First-principles data

Task: estimate the transition-state theory on HSE06-D3(BJ)//r2SCAN+rVV10 result for the reaction [I]* + Hf(NMe2)4 → NMe2* + [I]Hf(NMe2)3 (Hf(NMe2)4 = tetrakis(dimethylamido)hafnium) at a full inhibitor layer of iodoethane (bound by EtI → C2H5* + I*; 1.7 per nm²), less one molecule per cell, on a-HfO2 with an OH site density of 6.7 sites/nm² (supercell area 1.19 nm², p_gas = 10 Pa) (remark: not checked against measurements; from a constrained structure, not a true saddle; one patch of a glass that a learned potential made; the constraint may raise the top; with estimated vibrations).
Answer: common logarithm of the forward reaction rate coefficient (per second, from the adsorbed state) at 250 °C -0.8

Q: What does transition-state theory on ωB97M-V//r2SCAN+rVV10 give for the reaction Mo(CO)6 → MoC6O6(NH2)* (in which the surface's Si-N bond parts, with what it took from the surface in brackets) at a full inhibitor layer of hexafluoroacetylacetone (enol) (bound by Hhfac + NH2* → C5HO2F6* + NH3; 1.7 per nm²), less one molecule per cell, on amorphous Si3N4 surface with 4.3 NH2 nm⁻² and 4.3 NH nm⁻² (supercell area 1.16 nm², p_gas = 10 Pa) (remark: not checked against measurements; its edge-sharing tetrahedra may be unusually reactive; one patch of a glass that a learned potential made; the slab has a lower form; with estimated vibrations)?
A: The common logarithm of the forward reaction rate coefficient (per second, from the adsorbed state) at 250 °C is -5.7.

Q: What does transition-state theory on HSE06-D3(BJ)//r2SCAN+rVV10 give for the reaction Ru(dmbd)(CO)3 → Ru(dmbd)(CO)2* + CO (Ru(dmbd)(CO)3 = tricarbonyl(2,3-dimethylbutadiene)ruthenium) at a full inhibitor layer of acetic acid (bound by AcOH + OH* → C2H3O2* + H2O; 3.4 per nm²), less one molecule per cell, on a-SiO2 with an OH site density of 4.1 sites/nm² (supercell area 1.45 nm², p_gas = 10 Pa) (remark: not checked against measurements; one patch of a glass that a learned potential made; the slab has a lower form; with estimated vibrations)?
A: The common logarithm of the forward reaction rate coefficient (per second, from the adsorbed state) at 250 °C is -3.9.

Task: estimate the transition-state theory on HSE06-D3(BJ)//r2SCAN+rVV10 result for the reaction O-H* + Mo(NtBu)2(NMe2)2 → O-Mo(NtBu)2(NMe2)* + HNMe2 (Mo(NtBu)2(NMe2)2 = bis(tert-butylimido)bis(dimethylamido)molybdenum) at a full inhibitor layer of butylphosphonic acid (bound by BuPO3H2 + OH* → PC4H10O3* + H2O; 5.4 per nm²) on amorphous Al2O3 with 7.2 OH per nm² (1.11 nm² cell, gas at 10 Pa) (remark: not checked against measurements; crowded by its periodic images; from a constrained structure, not a true saddle; one patch of a glass that a learned potential made; the reference layer relaxed to a lower form; the slab has a lower form; with estimated vibrations).
Answer: common logarithm of the forward reaction rate coefficient (per second, from the adsorbed state) at 250 °C -166.9

Task: estimate the transition-state theory on optB88-vdW//r2SCAN+rVV10 result for the reaction aniline → C6H6N* + H* (by C-H scission) on H/Ru(0001) (θ = 1 ML, fcc hollows) (supercell area 1.01 nm², p_gas = 10 Pa) (remark: r2SCAN+rVV10 missed its lab check on sticking probabilities; with estimated vibrations).
Answer: common logarithm of the forward reaction rate coefficient (per second, from the adsorbed state) at 250 °C -8.3

Q: What does transition-state theory on optB88-vdW//r2SCAN+rVV10 give for the reaction [C11H19O2]* + HfCl4 → Cl* + [C11H19O2]HfCl3* at a full inhibitor layer of 2,2,6,6-tetramethyl-3,5-heptanedione (enol) (bound by Hthd → C11H19O2* + ½ H2; 1.3 per nm²) on pristine W(110) (supercell area 1.48 nm², p_gas = 10 Pa) (remark: not checked against measurements; from a constrained structure, not a true saddle; the top may be a constrained point on the way into the layer; with estimated vibrations)?
A: The common logarithm of the forward reaction rate coefficient (per second, from the adsorbed state) at 250 °C is 3.5.